Q: What does rev-vdW-DF2 give for the (110) surface of Zr2AsN (P4/mmm) (10.1 Å film) (remark: doubtful: it includes the strain energy of another functional's geometry)?
A: The surface energy per unit area is 0.01 J/m².

Q: What does GGA-PBEsol give for Hg$_\text{Au}$ in FrAuSe (francium gold selenide) (Cmcm) (12.5% Hg doping)?
A: The total magnetic moment per cell is 1 μ_B and the maximum local spin moment is 0.196 μ_B.

Q: What does r²SCAN give for Ga$_3$As$_2$N (Cmc2$_1$)?
A: The mean nearest-neighbour (NN) distance of arsenic for a coordination number of 4 is 2.446 angstrom.

Q: What does LDA give for Pb$_2$CdSnSe$_4$ (lead cadmium tin selenide) (R$\bar{3}$m)?
A: The calculated electronic gap between occupied and empty levels is 0.149 eV.

Task: estimate the GGA-PBEsol result for As$_\text{Se}$ (site 1 of 3) in Sn$_5$TeSe$_5$ (P$\bar{1}$) (on 1 of 15 sublattice sites) (remark: doubtful: this method may have relaxed the cell to another structure than the given one).
Answer: DOS within ~0.4 eV of E$_F$ 0.420 states/eV per atom

Task: estimate the r2SCAN-L result for Cd$_2$Ta$_2$O$_7$ (cadmium tantalum oxide) (C2/m).
Answer: strong-absorption onset (α = 10 μm⁻¹) 4.240 eV, reflectance at 589 nm 12.02 %, RI at 589 nm 2.061, extinction coefficient k at 589 nm 0.000, RI at 193 nm 2.258 and extinction coefficient k at 193 nm 0.888

Q: What does r²SCAN give for intermetallic CoPt$_2$Al$_4$ (C2/m)?
A: The DOS within ~0.4 eV of E$_F$ is 0.203 states/eV per atom.

Task: estimate the HSE06 result for Ga$_3$FeN$_4$ (gallium iron nitride) (P$\bar{4}$3m) (remark: not the ground state).
Answer: total magnetic moment per atom 0.62 μB/atom

Task: estimate the GGA-PBEsol result for the (010) Al$_3$Cu$_2$CoZrHf$_2$ surface (Amm2) (film thickness 5.6 Å).
Answer: surface energy per unit area 2.27 J/m²

Task: estimate the GGA-PBEsol result for P$_\text{O}$ (site 6 of 8) in V$_3$GaO$_8$ (vanadium gallium oxide) (P1) (on 1 of 24 sublattice sites) (remark: doubtful: the moment doesn't fit the electron count, so bands are partly filled on this k-mesh).
Answer: total magnetic moment per cell 4.778 μ_B and maximum local spin moment 0.744 μ_B

Q: What does GGA-PBEsol give for the (10$\bar{1}$1) intermetallic Mg$_2$Hf$_2$Pt$_3$ surface (R$\bar{3}$m) (film thickness 11.7 Å)?
A: The DOS within ~0.2 eV of E$_F$ is 0.444 states/eV per atom.

Task: estimate the r²SCAN result for the (11-20) surface of LaRh2CoGa4 (R-3m) (8.3 Å film).
Answer: DOS within ~0.2 eV of E$_F$ 0.572 states/eV per atom

Q: What does GGA-PBEsol give for the (101) surface of SnGe4 (I41/a) (9.9 Å film, hydrogen-capped)?
A: The surface energy γ relative to the bulk crystal and gas-phase H$_2$ is 0.425 J/m².

Q: What does rMS-RPBEl give for Bi$_\text{Cu}$ in Cu3Au-type Cu$_3$Pt (on 1 of 24 sublattice sites) (remark: doubtful: it includes the strain energy of another functional's geometry)?
A: The substitution energy E$_{sub}$ is 0.62 eV.

Q: What does HSE06 give for the (001) body-centered cubic Ta surface (film thickness 14.8 Å) (remark: doubtful: it includes the strain energy of another functional's geometry)?
A: The surface energy per unit area is 2.58 J/m².
Experiment gives Ta (bcc, Im-3m) a mean surface energy of 2.9 J/m² (best value, extrapolated to 0 K).

Task: estimate the HSE06 result for As$_\text{Se}$ in rock-salt SnSe (Fm$\bar{3}$m) (on 1 of 16 sublattice sites) (remark: doubtful: it includes the strain energy of another functional's geometry).
Answer: substitution energy E$_{sub}$ 1.01 eV